First-principles data

r²SCAN+rVV10 gives hexagonal HfSSe [P63mc] a volume of 24 Å^3/atom.